First-principles data

| crystal | space group | case | method | remark | result |
|---|---|---|---|---|---|
| Nb$_{4}$AlC$_{3}$ MAX phase | - | - | PBE | - | density of states within about 0.4 eV of the Fermi level 0.298 states/eV per atom |
| tantalum niobium tungsten selenide (TaNbW$_{2}$Se$_{8}$) | Cmmm, orthorhombic | - | LDA | - | density of states within about 0.4 eV of the Fermi level 0.493 states/eV per atom |
| hafnium zirconium aluminum carbide (Hf$_{3}$Zr$_{3}$Al$_{6}$C$_{10}$) | P3m1, trigonal | at 2.5 GPa | PBEsol | - | density of states within about 0.4 eV of the Fermi level 0.090 states/eV per atom |
| Sn$_{2}$Se$_{3}$Te | P3m1, trigonal | - | r2SCAN+rVV10 | - | density of states within about 0.4 eV of the Fermi level 0.425 states/eV per atom |
| LaPrZn6Si4 | P6/mmm | -2.4% biaxial strain in the (0001) plane | r2SCAN | - | density of states within about 0.4 eV of the Fermi level 0.559 states/eV per atom; spin polarisation near the Fermi level 27.50 %; largest spin moment on one atom 2.264 μB |
| chromium manganese arsenide (Cr$_{2}$MnAs$_{3}$) | P-3m1, trigonal | - | PBEsol | doubtful: the run may have ended in a false, metastable or unconverged electronic or spin state | density of states within about 0.4 eV of the Fermi level 1.198 states/eV per atom; spin polarisation near the Fermi level 0.47 %; largest spin moment on one atom 2.281 μB |
| Pb$_{2}$Si$_{6}$CGe$_{7}$ | P3m1, trigonal | - | PBE | - | density of states within about 0.4 eV of the Fermi level 0.207 states/eV per atom |
| Ru2CoSn | P4/mmm | - | r2SCAN | - | density of states within about 0.4 eV of the Fermi level 0.655 states/eV per atom; spin polarisation near the Fermi level -42.72 %; largest spin moment on one atom 2.400 μB |